[vdW-DF2] V3Mn2ReCo3Pt3 (P-1) (remark: doubtful: it includes the strain energy of another functional's geometry): formation energy referenced to the Pmmm phases of VMnCoPt and VReCoPt = -9.161 meV/atom